DFT results

Substitutional B on the Be site paired with substitutional B on the Be site in wurtzite beryllium oxide in P63mc (charge -1, C1 symmetry) was studied in DFT (r2SCAN), where its bond length B-O (the shortest at the defect) equals 1.437 Å, its mean distance from B to 2 O neighbours (for the defect's B with the longer distance to its nearest O) equals 1.518 Å and its net spin moment equals 1 μB.